Calculated properties

MgZn2-type Ag₂K (r2SCAN structure) was studied in HSE06 + Boltzmann transport with a constant mean free path (remark: the same calculation in r2SCAN missed its lab check), where its ordinary RH at 295 K (H ∥ a, low-field limit, negative if electron-like) equals -0.950 ×10⁻¹⁰ m³/C, its low-field ordinary Hall coefficient RH at 295 K for B ∥ c equals -4.51 ×10⁻¹⁰ m³/C and its ordinary RH at 295 K (low-field limit, directional average, negative if electron-like) equals -2.14 ×10⁻¹⁰ m³/C. An H atom (neighbours In at 1.92 Å (which has 5 O), In at 2.15 Å (4 O); nearest O at 2.70 and 2.76 Å) at an O vacancy holding one H (charge +1; as H on metal; the missing O was bonded to 2 In, 1 Ga and 1 Zn; nearest metals In at 2.1 Å, Zn at 2.2 Å, In at 2.2 Å, Ga at 2.4 Å and In at 3.6 Å) in amorphous In-Ga-Zn oxide (In:Ga:Zn = 10:1:1) was studied in DFT (r2SCAN) (remark: such values missed their lab check, which had only other elements; a learned potential made the glass), where its ²H C_Q equals 0.029 MHz and its EFG asymmetry parameter η equals 0.68. the gas-phase reaction TiH3 → TiH2 + H was studied in a collision-limit estimate on ωB97M-V//PBE0-D3(BJ) (remark: not checked against measurements), where its upper-limit estimate of log10(k∞ / s⁻¹) at T = 200 °C equals -11.1, its upper-limit estimate of log10(k∞ / s⁻¹) at T = 300 °C equals -6.3 and its upper-limit estimate of log10(k∞ / s⁻¹) at T = 400 °C equals -2.9. the gas-phase dissociative electron attachment e⁻ + ZnMe(OAc) → Zn(OAc)⁻ (rearranged) + CH3 was studied in r2SCAN-D4//ωB97X-D3(BJ) (remark: not checked against measurements), where its 0 K thermochemical limit for the reaction equals 1.24 eV. Within one-shot HSE06 on r2SCAN+rVV10 orbitals and geometries, a t-Hf₀.₅Zr₀.₅O₂ (100) slab in vacuum (P42/nmc, 8 cation layers) (indexed on a 3.6 × 3.6 × 5.2 Å cell, Hf and Zr in alternate planes, with 2 H2O taken up on each face per 37 Å² cell) (remark: the same calculation in r2SCAN+rVV10 missed its lab check) is found to have an E_surf (mean of both faces, relative to the crystal and free H2O at 0 K) of 0.13 J m-2. AlMe2Cl adsorbed on fluorinated wurtzite ZnO(10-10), with 11.9 F per nm² (coverage 0.75 per nm², intact) was studied in r2SCAN+rVV10 (remark: not checked against measurements; the surface is metastable, as it has a lower form; at best metastable, as a reacted form is lower in r2SCAN+rVV10; a bond of the surface opens), where its adsorption energy relative to ½ [AlMe2Cl]2 equals -1.33 eV. Within harmonic transition-state theory on optB88-vdW//rev-vdW-DF2, CHC* → C2* + H* on Ru(0001) precovered with 3.9 CN/nm² (1.02 nm² cell) (remark: the same calculation in rev-vdW-DF2 missed its lab check on clean surfaces' barriers) is found to have a 200 °C forward rate constant, log10(k/s⁻¹) of -0.3, a 300 °C forward rate constant, log10(k/s⁻¹) of 2.1, a 400 °C forward rate constant, log10(k/s⁻¹) of 3.8 and a log₁₀(k_−1/s⁻¹), reverse step, per site with θ = 1 for each reacting adsorbate, T = 300 °C of 8.1. gaseous SiMe3(Me-amd)⁺ (doublet, cation of: (N,N'-dimethylacetamidinato)trimethylsilane) was studied in ωB97X-D3(BJ), where its charge on the Si atom from Hirshfeld population analysis (HPA) equals 0.45 e, its Hirshfeld charge on each CH3 ligand equals -0.03 e, its Hirshfeld charge on the N,N'-dimethylacetamidinato ligand equals 0.63 e, its Hirshfeld Nα − Nβ for the Si atom equals 0.02, its Hirshfeld spin population on each methyl ligand equals 0.01 and its Hirshfeld spin population on the N,N'-dimethylacetamidinato ligand equals 0.97. Randomly placed O atoms on C sites in TiC [Fm-3m] (2.9 per 100 lattice sites, or 6% of the C sites) was studied in DFT (PBEsol), where its density of states at the Fermi level equals 0.18 states/(eV atom). Within PBEsol (partly with r2SCAN force constants) + T-matrix and Boltzmann transport, Al on Ga's site in alpha-Ga2O3 [R-3c] (neutral, averaged over directions) (remark: the same calculation in r2SCAN missed its lab check) is found to have a lattice thermal conductivity κL (300 K, 1e17 defects/cm³) of 15.3 W/m-K, a lattice component of the thermal conductivity at room temperature with 1 × 10¹⁸ defects per cm³ of 15.2 W/m-K, a kL (300 K, defect conc. 1e19 cm⁻³) of 15.2 W/m-K, a lattice thermal conductivity at room temperature for a defect concentration of 1 × 10²⁰ cm⁻³ of 14.8 W/m-K and a κ_lat(300 K) at a defect concentration of 1×10²¹ cm⁻³ of 12.6 W/m-K. Within r2SCAN+rVV10, a free-standing (111) slab of polar orthorhombic (Pca21) HfO₂ with 5 cation layers (polar axis c, with 2 × (F⁻ added on the positive face and O replaced by F on the negative face) per 45 Å² cell) (remark: not checked against measurements) is found to have an avg. F bond length (F CN = 2, negative polar face) of 2.15 Å, a mean net atomic charge from Bader analysis for fluorine bonded to 2 cations on the face at the negative end of the polarisation of -0.78 e, an avg. O bond length (O CN = 3, negative polar face) of 2.15 Å, a mean net atomic charge from Bader analysis for oxygen bonded to 3 cations on the face at the negative end of the polarisation of -1.32 e, an avg. O bond length (O CN = 4, negative polar face) of 2.17 Å and a mean net atomic charge from Bader analysis for oxygen bonded to 4 cations on the face at the negative end of the polarisation of -1.33 e. Within B2GP-PLYP-D3(BJ)//ωB97X-D3(BJ), the gas-phase electron-impact dissociative ionization e + NBr₃ → NBr₂⁺ + Br + 2e (remark: not checked against measurements) is found to have a 0 K thermochemical limit for the reaction of 10.65 eV.